First-principles data

We ran r²SCAN on r²SCAN+rVV10 geometries on a surface Si atom (bonded to 2 Si, and to O of the adsorbate; 0.3 Å below the adsorbate-free surface's top heavy atom; one of 2 alike) beside reacted RuO4 (inserted into a surface Si-Si bond) on bare Si(100), with buckled dimers (p(2×2)) (coverage 0.85 per nm²) (remark: other products may be lower) and found that its ground-state Bader charge of Si is 0.96 e and its q_Bader(Si) with the core hole (hole charge included) is 0.17 e.